Computed values

compound  symmetry  expt.  functional  calculated energy gap [eV]
zinc-blende AlP  F-43m  band gap = 2.45 eV (300 K, indirect)  GLLB-SC  2.77
magnesite (MgCO3)  R-3c  -  r2SCAN meta-GGA  5.76
wurtzite zinc oxide  P63mc  band gap = 3.3 eV (298 K)  GW (G0W0 from PBE)  1.84
antifluorite lithium selenide  -  -  HSE06@PBE  3.79